Computed values

Task: estimate the ωB97X-D3(BJ) result for the post-reaction complex for the gas-phase ligand metathesis MoF5 + Zn(C2H5)2 → Mo(C2H5)F4 + Zn(C2H5)F (multiplicity: doublet).
Answer: MBO(F–Zn) for the longer additional inter-reactant bond 0.18, sum of Hirshfeld atomic charges Σq over the fragment from reactant 1 -0.33 e and net spin population on the first reactant fragment 1.00